Simulation summary

r2SCAN+rVV10 predicts that zirconium sulfide (Zr$_2$S$_5$) (space group P2$_1$/m) has a volume of 20.6 Å³ per atom.
r2SCAN+U gives Tc$_3$Mo$_4$TaNa$_7$O$_{24}$ (space group P1) an energy above competing phases of 50 meV/atom.
r2SCAN+rVV10 gives CdKOF (space group P6$_3$mc) a density of 4.43 g/cm³, an energy above competing phases of 193 meV/atom and a cohesive energy of 3.44 eV/atom.
DFT (r2SCAN) gives the W-Ru compound WRu (space group Pmma) a formation energy of 0.11 eV per atom.
When ZnSe0.5Te0.5 (alloy, F-43m) is measured, the band gap is 2.12 eV. evGW0 predicts that Zn2TeSe (space group I-42d) has a computed band gap of 2.71 eV.
DFT (r2SCAN) gives the Sr-Cu-Sn-Bi compound SrCu$_2$Sn$_2$Bi$_4$ (space group P2$_1$/m) a density of 8.33 g/cm³, an energy above competing phases of 72 meV/atom, a cohesive energy of 2.97 eV/atom and a states at Fermi level of 0.34 per eV per atom.
DFT (r2SCAN) predicts that GaAg$_3$SiO$_5$ (space group C2/c) has a formation energy of -1.44 eV per atom.
DFT (r2SCAN) predicts that sodium calcium ruthenium oxide (NaCa$_3$RuO$_6$) (space group R$\bar{3}$c) has a formation energy of -2.46 eV per atom.
diffusion Monte Carlo on cohesion (with LDA's fixed nodes, against r2SCAN) gives BaC$_3$P$_3$O$_9$NH$_{10}$ (space group P$\bar{1}$) a correction by diffusion Monte Carlo to the cohesive energy of 0.00 eV per atom.
r2SCAN+rVV10 predicts that AgC$_2$Sb (space group P$\bar{1}$) has a formation energy of 0.04 eV per atom.
DFT (r2SCAN) predicts that the (1 0 0) surface plane of Hf-Ti compound HfTi$_7$ (space group Im$\bar{3}$m) has a surface energy of 1.74 J/m².
DFT (r2SCAN) gives the Sc-Co-Pt compound ScCoPt$_2$ (space group I4/mmm) a magnetic moment of 0.49 μB per atom.
DFT (r2SCAN) predicts that BaTl$_2$Te$_2$O$_8$ (space group R$\bar{3}$m) has a magnetic moment of 0.00 μB per atom.
r2SCAN+rVV10 predicts that Fe$_2$SBr$_2$ (space group C2/m) has a largest atomic moment of 3.34 μB, a magnetisation of 0.00 T, a size of the spin polarisation at Fermi level of 21 % and a lead of parallel spins over the best other order of -117 meV per magnetic atom.
DFT (r2SCAN) predicts that the (1 1 0) surface plane of Ni-Rh-In compound Ni$_2$RhIn (space group F$\bar{4}$3m) has a surface energy of 1.50 J/m².
r2SCAN+rVV10 predicts that MgPNS$_2$ (space group P4$_2$/mcm) has a volume of 20.0 Å³ per atom.
DFT (r2SCAN) gives Ni$_2$SiS$_4$ (space group Fd$\bar{3}$m) a magnetic moment of 0.00 μB per atom.
DFT (r2SCAN) predicts that copper zinc gold sulfide (CuZnAuS$_2$) (space group R3m) has a volume of 19.9 Å³ per atom.
r2SCAN+rVV10 predicts that nickel platinum sulfide (NiPtS$_2$) (space group Pmmm) has a density of 7.80 g/cm³, an energy above competing phases of 35 meV/atom, a cohesive energy of 4.77 eV/atom and a states at Fermi level of 0.08 per eV per atom.
r2SCANh predicts that strontium beryllium oxide (SrBe$_3$O$_4$) (space group P$\bar{6}$2c) has a magnetic moment of 0.00 μB per atom.
hybrid DFT (HSE06) predicts that Th6P5 (space group C2/m) (no spin) has a volume of 26.6 Å³ per atom.
r2SCAN+rVV10 predicts that magnesium carbide (MgC) (space group P3) has a formation energy of 0.06 eV per atom.
DFT (r2SCAN) predicts that the (1 1 1) surface plane of thallium niobium oxide (Tl$_2$Nb$_2$O$_7$) (space group Fd$\bar{3}$m) (remark: perhaps lowered by a distortion) has a surface energy of 0.68 J/m².
r2SCAN+U gives beryllium manganese oxide (Be$_4$MnO$_5$) (space group R3m) a density of 3.64 g/cm³ and an energy above competing phases of 115 meV/atom.